## interstitial-type O defect near the boundary of non-crystalline Al2O3 on non-crystalline InGaZnO4, 1.5 Å into the amorphous InGaZnO4 from interface 2, bonded to 1 Al + 1 O at charge 0, bonded to 1 Al + 2 In at charge -2
TASK results
remark: one site in one model; a metastable level in HSE06; the glass itself may hold the carrier; not converged with the cell's size; the same calculation in HSE06 missed its lab check
0/-1 CTL referenced to the VBM of amorphous InGaZnO4: 0.64 eV

## N on O's site with added F near the interface of amorphous SiO2 on amorphous InGaZnO4, 6.5 Å into the amorphous InGaZnO4 from interface 1
HISS results
remark: one site in one model; a metastable level in HSE06; includes a wider rearrangement of the stack; an unsure charge correction; the same calculation in HSE06 missed its lab check
+6/+5 CTL referenced to the VBM of amorphous InGaZnO4: 2.08 eV